DFT results

In2O3:Cl (Ia-3, 4.17% of O sites, [Cl] = 1.9×10²¹ cm⁻³), neutral dopants in a periodic supercell, undoped r2SCAN lattice parameters, without SOC
functional: DFT-r2SCAN
remark: not checked against measurements
electron Fermi energy referenced to the conduction band edge: 1.672 eV